Simulation summary

1. ZrHg2Sb [I-4m2]: PET-MAD-S 1.6 (machine-learned potential) cell volume per atom 22.2 Å3/atom
2. Mn2PtPdNi2 [P4/mmm], 2 GPa: DFT-LDA cell volume per atom 12.2 Å3/atom